Computed values

| Crystal | Symmetry | Case | Functional | on-site force constant along the stiffest axis (all other atoms fixed) [eV/Å²] | on-site force constant along the intermediate principal axis (all other atoms fixed) [eV/Å²] | Lowest eigenvalue of the single-atom Hessian (all other atoms frozen) [eV/Å²] |
|---|---|---|---|---|---|---|
| polar orthorhombic hafnia | Pca2_1 | complex of a substitutional C impurity at the O site and a substitutional N impurity at the O site (C_{O}–N_{O}), charge +1, at a 4-fold site of O, C1 symmetry, atom: the defect's N, with 1 C and 4 Hf as neighbours | r²SCAN | 45.9 | 19.2 | 6.67 |